Calculations on NbMoCo6 (Pmm2) with r2SCAN yield a unit cell dimension a of 4.191 Å, a cell length b of 4.994 Å and a lattice constant c of 4.540 Å.
Calculations on Lu substituting for Ba in cubic BaSnO3 (Pm-3m) (1 in 8) with r2SCAN yield a unit cell dimension a of 4.146 Å and a ΔV/V (per-atom volumes) of 1.078 %.
Calculations on YLuS3 (Cmcm) with r2SCAN yield a unit cell dimension a of 3.771 Å, a cell length b of 12.40 Å and a lattice constant c of 9.406 Å.
With HSE06, we obtain for Bi-site As (As_Bi) in tetragonal scheelite BiVO4 (I41/a) (1 in 4) a unit cell dimension a of 5.159 Å, a lattice constant c of 11.82 Å, a doped-site bond distance d_avg, averaged over the 8 nearest neighbours of 2.554 Å and a ΔV/V (per-atom volumes) of 3.509 %.
Calculations on Pd-site Cu (Cu_Pd) in MgPdNiIn (F-43m) (25% Cu) with r2SCAN yield a unit cell dimension a of 6.271 Å, a doped-site bond distance d_avg, averaged over the 8 nearest neighbours of 2.695 Å and a ΔV/V (per-atom volumes) of -0.995 %.
With r2SCAN, we obtain for Ga2Al5GeSb8 (C2) (far pair) a unit cell dimension a of 8.783 Å, a cell length b of 24.68 Å, a lattice constant c of 8.734 Å and a shortest Ge–Ge distance of 7.508 Å.
With r2SCAN, we obtain for C-site B (B_C) (site 2 of 6) in Ta3TiV2C6 (P3m1) (1 in 24) a unit cell dimension a of 3.086 Å, a lattice constant c of 14.99 Å, a doped-site bond distance d_avg, averaged over the 6 nearest neighbours of 2.218 Å and a ΔV/V (per-atom volumes) of 0.470 %.
Calculations on HfPd2P2 (P-3m1) with r2SCAN yield a unit cell dimension a of 3.900 Å, a lattice constant c of 6.200 Å, a crystallographic density Dx of 9.219 g/cm3, an average distance from each atom to its closest neighbor of 2.434 Å and a shortest nearest-neighbor distance of 2.370 Å.
Calculations on Fe-site Cu (Cu_Fe) (next to 4 Fe and 8 Pt) in Fe6CoPt2Ni (P4mm) (16.7% Cu) with PBEsol yield a unit cell dimension a of 2.739 Å, a lattice constant c of 15.97 Å, a doped-site bond distance d_avg, averaged over the 12 nearest neighbours of 2.674 Å and a ΔV/V (per-atom volumes) of -0.421 %.
Calculations on Ba substituting for Ca in titanite-type CaGe2O5 (C2/c) (1 in 4) with PBEsol yield a unit cell dimension a of 6.644 Å, a cell length b of 8.913 Å, a lattice constant c of 6.933 Å, a doped-site bond distance d_avg, averaged over the 7 nearest neighbours of 2.619 Å and a ΔV/V (per-atom volumes) of 3.231 %.
With r2SCAN, we obtain for Te-site Br (Br_Te) in Zr2BTe (P63/mmc) (12.5% Br) a unit cell dimension a of 3.651 Å, a lattice constant c of 13.38 Å, a doped-site bond distance d_avg, averaged over the 6 nearest neighbours of 2.986 Å and a ΔV/V (per-atom volumes) of -0.547 %.
Calculations on tetragonal CsAgCl2 with HSE06 yield a unit cell dimension a of 5.107 Å, a lattice constant c of 9.989 Å, a crystallographic density Dx of 3.973 g/cm3, an average distance from each atom to its closest neighbor of 2.821 Å and a shortest nearest-neighbor distance of 2.537 Å.
Calculations on W2Pt3Pd (Pmm2) with r2SCAN yield a unit cell dimension a of 2.771 Å, a cell length b of 3.948 Å and a lattice constant c of 8.272 Å.
Calculations on Re-site Mn (Mn_Re) in ReAgF6 (R-3) (1 in 4) with r2SCAN yield a unit cell dimension a of 5.201 Å, a lattice constant c of 15.04 Å, a doped-site bond distance d_avg, averaged over the 6 nearest neighbours of 1.824 Å and a ΔV/V (per-atom volumes) of -2.830 %.
With r2SCAN, we obtain for Mg substituting for Si (site 3 of 7) in GeSi7 (Cm) (14.3% Mg) a unit cell dimension a of 13.65 Å, a cell length b of 3.836 Å, a lattice constant c of 6.756 Å, a doped-site bond distance d_avg, averaged over the 4 nearest neighbours of 2.662 Å and a ΔV/V (per-atom volumes) of 7.447 %.
Calculations on Sr2CuO2ClBr (I4mm) with r2SCAN yield a unit cell dimension a of 3.960 Å, a lattice constant c of 16.89 Å, a crystallographic density Dx of 4.843 g/cm3, an average distance from each atom to its closest neighbor of 2.448 Å and a shortest nearest-neighbor distance of 1.980 Å.